Calculated properties

Ag1 Ni1 in R-3m; vdW-DF2; total magnetic moment per atom: 0.19 Bohr magnetons per atom
Co1 Fe2 Ni4 Pd1 in Pmmm, uniaxial strain ε = -2.25% along [010]; PBEsol; total magnetic moment per atom: 1.29 Bohr magnetons per atom
SrVF6 in Cmme; PBE+U; total magnetic moment per atom: 0.12 Bohr magnetons per atom
In1 Lu1 V1 in Fmm2; r2SCAN; total magnetic moment per atom: 0.00 Bohr magnetons per atom
Li2 Ni2 O6 Se1 in C2/m; r2SCAN; total magnetic moment per atom: 0.00 Bohr magnetons per atom
La1 Nd1 O3 in P3m1, +0.5% (0001) biaxial strain; PBE; total magnetic moment per atom: 0.60 Bohr magnetons per atom
Fe2 Ni2 Pd1 Pt3 in Pmmm; TPSS; total magnetic moment per atom: 1.19 Bohr magnetons per atom
Ca2MnO4 in I41/acd; r2SCAN; total magnetic moment per atom: 0.00 Bohr magnetons per atom